DFT results

r²SCAN gives a nickel dopant on an iron site (3-fold site) in Fe5B2Si (I4/mcm) (1 out of 20) a density of states within about 0.4 eV of the Fermi energy of 0.536 states/eV per atom, a spin polarization ratio near the Fermi energy of -39.67 %, a net spin magnetic moment per cell of 41.99 Bohr magnetons and a largest single-site spin moment (m_max) of 2.587 Bohr magnetons.